Computed values

compound & symmetry & system & method & remark & result \\
\hline
interstitial Mo in amorphous Al$_2$SiO$_5$ & - & q = 0 e, averaged over the simulation cells & r²SCAN & a learned potential made the glass & Bader charge of Mo (at the start of migration) 1.42 e; net spin moment (at the start of migration) 3 μB; distance from Mo to its nearest atom (at the start of migration) 2.00 Å; strain energy of the glass (at the start of migration) 8.85 eV \\
CoSi2 & Fm-3m & cleavage through a sheet of Mo on Co sites in the (111) plane, fluorite-type structure, 2.05 Mo per nm² or 1 per 4 primitive cells of the plane, neutral cell, cut between atomic planes 1.53 Å apart, with Si outermost on both sides, with Mo on the relaxed surface after cleaving & r²SCAN & - & Bader charge of Mo 0.19 e; shortest Mo-Si distance 2.512 Å; height of Mo above the outermost host atom -0.52 Å \\
Cu & Fm-3m & decohesion at a (100) layer of molybdenum atoms substituting for copper, Mo at the cleaved surface after relaxation, Mo areal density 3.92 nm⁻², i.e. 1 per 4 in-plane primitive cells, uncharged cell, interlayer spacing 1.79 Å at the cut & r²SCAN & - & Bader charge of Mo 0.50 e; shortest Mo-Cu distance 2.543 Å; height of Mo above the outermost host atom 0.21 Å; magnetic moment of Mo 2.05 μB \\
clean (110)-oriented InP surface & - & Mo atom (bonded to 6 F, and to P of the surface) of intact adsorbed MoF6, areal coverage of 0.68 per square nanometer & r²SCAN on r²SCAN+rVV10 geometries & - & Bader charge of Mo (ground state) 2.91 e \\
fluorinated anatase TiO$_2$ (101) with 5.2 terminal F per nm² plus 5.2 bridging F per nm² & - & Mo atom (in Cl2MoO2; bonded to 2 O and 2 Cl, and to 2 F of the surface) of reacted MoO2Cl2 (turned into Cl2FMoO2 (with F from the slab, on F and Ti)), areal coverage of 0.86 per square nanometer & r²SCAN on r²SCAN+rVV10 geometries & other products may be lower; less sure, as electrons probably drifted into a level that the hole pulls down & Bader charge of Mo (with the core hole, counting its charge) 2.32 e; adsorbate's gain of Bader electrons with the core hole (which overstates the charge transfer) 0.39 \\
clean (111)-oriented Cu$_2$O surface & - & Mo atom (bonded to 6 C, and to 2 Cu of the surface) of intact adsorbed Mo(CO)6, areal coverage of 0.81 per square nanometer & r²SCAN on r²SCAN+rVV10 geometries & another termination may be more stable; the surface is metastable, as it has a lower form; partly dissociated, with a bond stretched by over 18%; includes a rearrangement of the slab; a bond of the surface opens; less sure, as electrons probably drifted into a level that the hole pulls down & Bader charge of Mo (with the core hole, counting its charge) 1.03 e; adsorbate's gain of Bader electrons with the core hole (which overstates the charge transfer) 0.45 \\